| crystal | space group | case | functional | remark | result |
|---|---|---|---|---|---|
| (110)-oriented Ti2NbCN2 surface | I4/mmm, no. 139 | film thickness 8.6 Å | HSE12 | - | density of states N(E) averaged over approximately EF ± 0.2 eV 0.284 states/eV per atom |
| (100)-oriented YTiGe surface | I4/mmm, no. 139 | film thickness 4.0 Å | HSE | - | density of states N(E) averaged over approximately EF ± 0.2 eV 0.361 states/eV per atom; spin polarization ratio near the Fermi energy 71.68 %; maximum local spin moment 1.319 μ_B |
| (11-20)-oriented PtCu2Al2 surface | P3m1, no. 156 | film thickness 4.1 Å | HISS+SOC | doubtful | density of states N(E) averaged over approximately EF ± 0.2 eV 0.458 states/eV per atom |
| Ti2InAl | P4/mmm, no. 123 | - | v2-sregTM | - | density of states N(E) averaged over approximately EF ± 0.2 eV 0.815 states/eV per atom; ⟨vF⟩ 3.139 10⁵ m/s |
| V3WAl2C2 | P3m1 | (11-20) surface, 5.8 Å film | r²SCAN+SOC | - | density of states N(E) averaged over approximately EF ± 0.2 eV 0.661 states/eV per atom |
| (001)-oriented filled beta-Mn-type Mo3Pd2N surface | - | film thickness 6.8 Å | HSE | - | density of states N(E) averaged over approximately EF ± 0.2 eV 0.501 states/eV per atom |
| VCrMnGe | F-43m | - | r²SCAN+rVV10 | doubtful | density of states N(E) averaged over approximately EF ± 0.2 eV 0.516 states/eV per atom; ⟨vF⟩ 2.597 10⁵ m/s; spin polarization ratio near the Fermi energy -99.83 %; maximum local spin moment 1.796 μ_B |
| V2RhPd2 | I4/mmm, no. 139 | - | r²SCAN+D3(BJ) | - | density of states N(E) averaged over approximately EF ± 0.2 eV 0.692 states/eV per atom |
| (100)-oriented YScSb2 surface | Pmmn, no. 59 | film thickness 8.4 Å | r²SCAN+rVV10 | - | density of states N(E) averaged over approximately EF ± 0.2 eV 0.176 states/eV per atom |
| Mg2LaInSi | I4mm, no. 107 | - | GGA-PBEsol | - | density of states N(E) averaged over approximately EF ± 0.2 eV 0.564 states/eV per atom; G_Hill 30.73 GPa; Hill-averaged Young's modulus 78.75 GPa; c11 88.54 GPa; c12 48.13 GPa; c13 46.06 GPa |
| (100)-oriented Pt2Ni surface | I4/mmm, no. 139 | film thickness 6.8 Å | N12 | - | density of states N(E) averaged over approximately EF ± 0.2 eV 1.760 states/eV per atom; spin polarization ratio near the Fermi energy -36.46 %; maximum local spin moment 0.798 μ_B |
| (11-20)-oriented TiVMo2N4 surface | P-6m2, no. 187 | film thickness 4.2 Å | r²SCAN | - | density of states N(E) averaged over approximately EF ± 0.2 eV 0.656 states/eV per atom |
| (11-20)-oriented Ba6IrPt surface | R-3, no. 148 | film thickness 11.4 Å | GGA-PBEsol | - | density of states N(E) averaged over approximately EF ± 0.2 eV 0.983 states/eV per atom |
| TiCoPtGa | I-4m2 | (100) surface, 7.7 Å film | DFT-LDA | - | density of states N(E) averaged over approximately EF ± 0.2 eV 0.652 states/eV per atom |
| TaNi4Ga | C2/m | (100) surface, 4.2 Å film | optB88-vdW | - | density of states N(E) averaged over approximately EF ± 0.2 eV 0.645 states/eV per atom |
| (110)-oriented TaPt surface | P4/mmm, no. 123 | film thickness 5.9 Å | r²SCAN | - | density of states N(E) averaged over approximately EF ± 0.2 eV 0.742 states/eV per atom |
| (110)-oriented MgScCu2 surface | Fm-3m, no. 225 | film thickness 4.5 Å | GGA-PBEsol | - | density of states N(E) averaged over approximately EF ± 0.2 eV 1.034 states/eV per atom |
| (100)-oriented YRuSn3 surface | I4mm, no. 107 | film thickness 7.0 Å | GGA-PBEsol | doubtful: the cell's symmetry or starting geometry may have kept it from a lower structure | density of states N(E) averaged over approximately EF ± 0.2 eV 0.722 states/eV per atom |
| Pd2Al | Pnma | (100) surface, 8.1 Å film | HSE | - | density of states N(E) averaged over approximately EF ± 0.2 eV 0.318 states/eV per atom |
| (110)-oriented Mg4Ga2N surface | I41/amd, no. 141 | film thickness 4.5 Å | GGA-PBEsol | doubtful | density of states N(E) averaged over approximately EF ± 0.2 eV 0.333 states/eV per atom |
| (001)-oriented IrBiO4 surface | P21/c, no. 14 | film thickness 11.0 Å | HSE | - | density of states N(E) averaged over approximately EF ± 0.2 eV 0.314 states/eV per atom |
| (101)-oriented Sc2As surface | P4/nmm, no. 129 | film thickness 13.9 Å | HSE | - | density of states N(E) averaged over approximately EF ± 0.2 eV 0.627 states/eV per atom |
| Sc4InBiN2 | P-6m2, no. 187 | - | DFT-LDA | - | density of states N(E) averaged over approximately EF ± 0.2 eV 0.503 states/eV per atom |
| Hf2NiAg3 | P4mm, no. 99 | - | GGA-PBEsol | - | density of states N(E) averaged over approximately EF ± 0.2 eV 0.438 states/eV per atom; spin polarization ratio near the Fermi energy 0.94 %; G_Hill 44.33 GPa; Hill-averaged Young's modulus 120.8 GPa; c11 167.1 GPa; c12 149.7 GPa |